DFT results

r2SCAN+rVV10 predicts that the etch step (*O)2SiF2 + HF(g) + H2O(g) → (*O)SiF3 + *OH + H2O(g) (HF breaking the Si-O back bond, with H2O as the proton's relay; once the site has reacted with 1 HF) on OH-terminated α-cristobalite SiO2(101) (4.9 single silanols/nm²) (1.63 nm² cell) (remark: not checked against measurements) has a co-adsorption energy of both molecules before reaction (negative if bound) of -1.32 eV, a reaction energy (from the separated reactants to the separated products) of -0.43 eV, a reaction energy (from the separated reactants to the separated products, at the best site found) of -0.50 eV, a reaction energy (from the separated reactants to the adsorbed products, before desorption) of -1.08 eV and a desorption energy of the gaseous product of 0.65 eV. HSE06-D3(BJ)//r2SCAN+rVV10 with a ωB97M-V cluster correction gives the etch step (*Si)(*SiH)2SiF + HF(g) + H2O(g) → (*SiH)2SiF2 + *SiH + H2O(g) (HF breaking the Si-Si back bond, with H2O as the proton's relay) on H/Si(110) at a coverage of one H on every top-layer Si atom (1.25 nm² cell) (remark: not checked against measurements) a co-adsorption energy of both molecules before reaction (negative if bound) of -0.74 eV, a reaction energy (from the separated reactants to the separated products) of -1.02 eV, a reaction energy (from the separated reactants to the adsorbed products, before desorption) of -1.21 eV and a desorption energy of the gaseous product of 0.20 eV. rev-vdW-DF2//r2SCAN+rVV10 gives the etch step (*N)2(*NH)Si(CH3) + HF(g) + H2O(g) → (*N)2(*NH)SiF + CH4(g) + H2O(g) (HF replacing CH3, with H2O as the proton's relay) on β-Si3N4(0001) (NH2: 6.0 nm⁻², NH: 6.0 nm⁻²) (1.50 nm² cell) (remark: not checked against measurements) a co-adsorption energy of both molecules before reaction (negative if bound) of -1.23 eV, a reaction energy (from the separated reactants to the separated products) of -1.70 eV, a reaction energy (from the separated reactants to the adsorbed products, before desorption) of -2.09 eV and a desorption energy of both gaseous products of 0.39 eV.